Within Eliashberg theory (on r2SCAN's linear response, with PBEsol's spin-orbit correction), AuSn5As4 in I4/mmm is found to have a Sommerfeld coefficient γ (r2SCAN, SOC-corrected where applicable) of 16.58 mJ/(mol K²), a superconducting transition temperature from anisotropic Eliashberg theory in r2SCAN, including any correction for spin-orbit coupling of 5.6 K, an electron-phonon coupling strength of 0.83, a superconducting transition temperature from isotropic Eliashberg theory of 5.1 K, a relative spread of the superconducting gap over the Fermi surface (r2SCAN, with any SOC correction) of 54 % and an intrinsic London penetration depth from r²SCAN, with any correction for spin-orbit coupling of 39 nm.

Within PBEsol, Y<sub>3</sub>RuGe<sub>2</sub> in Pnma, No. 62 is found to have a V/N of 22 Å3/atom.

the BaGaGe(11-28) surface in P6<sub>3</sub>/mmc, No. 194 was studied in r2SCAN+rVV10, where its E<sub>surf</sub> equals 0.8 J m⁻².

Within r²SCAN, the Ca<sub>3</sub>Lu<sub>4</sub>O<sub>9</sub>(01-12) surface in R3, No. 146 is found to have an E<sub>surf</sub> of 1.2 J m⁻².

Within r2SCAN, with independent particles, La<sub>2</sub>Au in Pnma, No. 62 is found to have an extinction coefficient κ of the film at a wavelength of 248 nm of 1.63 and an index of refraction of the film at 248 nm of 1.65.

Within OFR2, MnPd2Cu5 in Pbam is found to have a largest atomic magnetic moment of 3.80 μ_B, a saturation magnetization of 0.00 T, an absolute spin polarisation at the Fermi level of 0.00 % and a FM stabilisation energy against the most favourable competing order of -46 meV per magnetic atom.

As4Te3S3 in P21/m was studied in r2SCAN+rVV10, where its bulk elastic modulus equals 25 GPa.

BaSn<sub>2</sub>P<sub>2</sub> in R-3m, No. 166 (temperature: 300) was studied in Boltzmann equation in the hybrid HSE06+D3 (remark: without scattering by electrons), where its HSE06-BTE ⟨κ<sub>l</sub>⟩ at 300 K equals 9.55 W/m-K, its lattice contribution to the thermal conductivity at 300 K, minimized over direction (Boltzmann equation, HSE06 hybrid functional) equals 8.22 W/m-K and its lattice thermal conductivity anisotropy ratio κ<sub>max</sub>/κ<sub>min</sub> at 300 K (BTE, HSE06) equals 1.24.

Within r2SCAN, for the best-conducting or the mean polarisation, ThCr<sub>2</sub>B<sub>6</sub> in Immm, No. 71 (remark: above a zero of ε1 at 1.53 eV that is too damped to count) is found to have an energy of the first plasmon for the polarisation of highest conductivity or averaged over polarisations of 10.47 eV.

InTa<sub>7</sub>O<sub>19</sub> in P-6c2, No. 188 was studied in r2SCAN+rVV10, where its bulk elastic modulus equals 208 GPa.

Experimentally, In2S3 (I41/amd) has an electronic permittivity of 6.5. indium sulfide (In<sub>2</sub>S<sub>3</sub>) in R-3c, No. 167 was studied in r2SCAN+rVV10 with independent particles and HSE06's gap, where its spread in the absorption edge across light polarizations equals 0.23 eV, its IPA optical dielectric constant equals 7.49, its photovoltaic efficiency limit for an absorber thickness of 500 nm equals 18.9 % and its α(589 nm) equals 1.92 per μm.

the TiIr<sub>3</sub>Al<sub>2</sub>(1 0 2) surface in P4/mmm, No. 123 was studied in r²SCAN, where its work function equals 4.2 eV.